Computed values

GGA-PBEsol gives a neutral Al monovacancy (next to 2 Al and 8 Mg) in Al3Mg9Ba (space group P-1, triclinic) (26-atom cell) a density of states within about 0.4 eV of the Fermi level of 0.421 states/eV per atom.

r²SCAN+SOC predicts that a neutral native Se interstitial in Zn3HgSSe3 (space group P1, triclinic) (32-atom cell, from the pure elements) (remark: doubtful: it includes the strain energy of another functional's geometry) has a formation energy of 1.86 eV.

BEEF-vdW predicts that the (001) Cu2Au8Mn surface (space group C2/m, monoclinic) (12.1 Å film) (remark: doubtful: it includes the strain energy of another functional's geometry) has a surface energy of 0.96 J/m2.

GGA-PBEsol predicts that Pb3Ca2As3O12Br (space group P6_3/m, hexagonal) has a mean electronic relative permittivity of 4.408, a long-wavelength refractive index (mean over directions) of 2.099 and a birefringence (extraordinary less ordinary index) of 0.041.

r²SCAN+rVV10 gives a sheet of AuSb2S2 (space group P21/m) (1 layer) a mean distance to the nearest neighbour of 2.451 Å, a height between the outermost atoms of 8.238 Å, a lattice constant a of 3.830 Å and a lattice constant b of 6.905 Å.

GGA-PBEsol gives YbNi2B2C (ytterbium nickel borocarbide) (space group I4/mmm, tetragonal) a volume of 10.4 Å³/atom.

r²SCAN gives HfBi2SrSO5 (space group P1, triclinic) a volume of 17.8 Å³/atom.

GGA-PBEsol predicts that a (100) film of BaMgGa3 (about 14 Å thick, with Sn for the outermost Ga) has a density of states within about 0.2 eV of the Fermi level of 0.394 states/eV per atom.

HISS gives a (11-20) surface slab of InCdPSe (about 8 Å thick (on the ordered crystal's own axes), with Sb for the outermost P) an ionization potential of 5.77 eV.

MEAM (force field) gives Ni2Ti (space group P6_3/mmc, hexagonal) a volume of 12.8 Å³/atom.

PET-MAD-S 1.6 (machine-learned potential) gives substitutional Au on the Hg site (site 3 of 3) in Zn5Hg3S6Se2 (space group P3m1, trigonal) (1 in 9) a substitution energy of 0.80 eV.

r²SCAN predicts that a neutral Hf monovacancy in RuHf2Si2 (space group P4/mbm, tetragonal) (30-atom cell) has a mean outward shift of the defect site's first shell of neighbours of -0.061 Å and a largest shift of a host atom of 0.171 Å.